First-principles data

| crystal | space group | functional | result |
|---|---|---|---|
| AgCuO$_{2}$ | P6$_{3}$/mmc | r2SCAN | effective mass of holes in the a–b plane 0.65 m₀; c-axis hole effective mass 0.68 m₀ |
| FeOCl | Pmmn | r2SCAN+U+rVV10 | hole effective mass along the a axis 0.47 m₀; c-axis hole effective mass 4.7 m₀; hole effective mass along the b axis 14 m₀ |